DFT results

With DFT-HSE06, we obtain for a (11-20)-oriented surface of LaScSe2 (R-3m) (film thickness 11.9 Å) (remark: doubtful: it includes the strain energy of another functional's geometry) a surface energy of 0.81 J/m2.
With DFT-PBEsol, we obtain for a (10-10)-oriented film of TaCrGe (thickness: approx. 12 Å, indexing: ordered cell, substitution: Zr for outermost Ta) a net magnetic moment μ of 0.23 μB/atom.
Calculations on a neutral S interstitial in SrLaAsS (R3m) (cell size N_atoms = 28) with DFT-HSE06 yield a computed maximum gap around the Fermi energy of 1.417 eV and a computed HOMO-LUMO gap of 1.417 eV.
Calculations on S replacing Se (next to 2 Ga and 2 In) in ordered In1.5Ga1.5Se4 (R-3m) (substituted fraction x = 1/16) with DFT-PBEsol yield a ΔE_sub of -0.14 eV.
Calculations on Co replacing Sc (site 2 of 2) in Sc2S3 (Fddd) (substituted fraction x = 1/16) with r2SCAN+rVV10 yield a ΔE_sub of 5.95 eV.
With DFT-HSE06, we obtain for a (11-20)-oriented surface of TiBiSe2 (P-6m2) (film thickness 3.5 Å) a computed bandgap of 0.00 eV.
With r2SCAN+rVV10+SOC, we obtain for Mg replacing Ti (next to 12 Mn and 4 Ti) in Ti3Mn8Ga (P3m1) (substituted fraction x = 1/9) an electronic density of states near the Fermi level (within about 0.4 eV) of 1.000 states/eV per atom.
Calculations on Er2Ru3AuSn2 (P-4m2) with DFT-r2SCAN yield a mean atomic volume of 18.1 Å³ per atom.
Calculations on P replacing Si (site 4 of 5) in Mo2Si5C7 (R3m) (P doping level: 5%) with DFT-PBEsol yield an electronic density of states near the Fermi level (within about 0.4 eV) of 0.256 states/eV per atom.
With LAK, we obtain for PdPt3Sn8 (Pm-3m) (remark: doubtful: it includes the strain energy of another functional's geometry) an E_f of -0.29 eV atom⁻¹.
With rev-vdW-DF2, we obtain for a (110)-oriented surface of La2ZnIn (P4/mmm) (film thickness 5.3 Å) (remark: doubtful: the cells may differ in a second way, such as a distortion that only some of them made, so their differences needn't come from the stated change) a work function of 3.13 eV.
With DFT-PBEsol, we obtain for Ga substituting for Hg in Cu2HgSiS4 (Pmn21) (1 in 4) a ΔE_sub of 0.04 eV.
With vdW-DF2, we obtain for a (100)-oriented surface of LaRuPdSi2 (I-4m2) (film thickness 12.3 Å) a computed bandgap of 0.00 eV.
With DFT-r2SCAN, we obtain for a (11-20)-oriented surface of ordered Hf0.5Zr0.5N (P-6m2) (film thickness 9.4 Å) an electronic density of states near the Fermi level (within about 0.2 eV) of 0.413 states/eV per atom.
With AM05, we obtain for a neutral In vacancy (site 1 of 2) in In2Ga3P4Sb (P1) (cell size N_atoms = 30) a computed HOMO-LUMO gap of 0.000 eV.
Calculations on MnAuZn6 (P4/mmm) with vdW-DF-cx (remark: doubtful) yield a spin polarization P close to the Fermi level of -24.04 %.
Calculations on a (100)-oriented surface of Cu3Sn (I4/mmm) (film thickness 9.6 Å) with DFT-PBEsol yield a work function of 4.56 eV.
Calculations on a (100)-oriented surface of Ga8Al3 (C2/m) (film thickness 8.5 Å) with DFT-r2SCAN (remark: doubtful: the cells may differ in a second way, such as a distortion that only some of them made, so their differences needn't come from the stated change) yield a surface energy of 0.53 J/m2.
With DFT-HSE06, we obtain for Al replacing Zn in ZnInSn (F-43m) (substituted fraction x = 1/8) a ΔE_sub of 0.17 eV.
Calculations on ordered GaAs0.5Sb0.5 (P1) with DFT-r2SCAN yield an a-axis lattice constant of 4.174 Å, a lattice constant b of 7.216 Å and a lattice parameter c of 7.231 Å.
With DFT-PBEsol, we obtain for a neutral Zn vacancy in RbTbZnTe3 (Cmcm) (cell size N_atoms = 36) (remark: not the ground state; doubtful) a total spin moment ms of the cell of 36.51 μB and a maximum local spin moment of 5.891 μB.
Calculations on a neutral Zr vacancy (site 1 of 2) in Zr3V2C5 (R-3m) (40-site supercell, all Δμ = 0 relative to the elemental phases) with DFT-PBEsol yield a formation energy of 8.22 eV.
Calculations on Fe substituting for Ni in 2H-BaNiO3 (P63/mmc) (1 in 6) with DFT-r2SCAN (remark: doubtful: the run may have ended in a false, metastable or unconverged electronic or spin state) yield a ΔE_sub of -1.12 eV.
Calculations on Ca2TaPt3Si4 (P-4m2) with r2SCAN+rVV10+SOC yield an electronic density of states near the Fermi level (within about 0.4 eV) of 0.375 states/eV per atom.